We ran HSE06 on the (001) face of monoclinic KNO₂ (P2₁/c) (d_slab = 6.7 Å) and found that its EA is 1.51 eV. We ran HISS on the (100) face of orthorhombic Cd₃Zn₂S₂Te₃ (Imm2) (d_slab = 4.3 Å) and found that its EA is 3.32 eV. We ran HSE06 on the (10-11) surface of Ti2SnO6 (P-31m) (12.4 Å film) and found that its EA is 4.44 eV. We ran r2SCAN+D3(BJ)-ATM on the (11-20) face of ZnSiO₃ ilmenite (d_slab = 9.5 Å) and found that its EA is 3.82 eV. When a 2D form of orthorhombic SnTeS₄ (Pmn2₁) (2-layer-thick film) is calculated with r2SCAN+D3(BJ), the EA is 5.10 eV. We ran r2SCAN+D3(BJ) on the (001) face of cubic RhAsS (P2₁3) (d_slab = 14.4 Å) and found that its EA is 4.75 eV. We ran r2SCAN on the (010) surface of Ga3AlSeTe5 (Cm) (6.2 Å film) and found that its EA is 4.05 eV. When the (110) face of tetragonal BaCrO₄ (I4₁/amd) (d_slab = 11.1 Å) is calculated with PBEsol, the EA is 4.43 eV.